{"compound": "C at the Σ7 (321)[-111] symmetric tilt grain boundary in fcc Cu", "system": "interstitial, 4.18 solute atoms per nm²", "method": "r2SCAN meta-GGA", "min. C-Cu interatomic distance, d_min [Å]": 2.01, "Bader charge of the C solute [e]": -1.02, "segregation-induced normal expansion of the grain boundary, relative to the undecorated boundary [Å]": 0.07}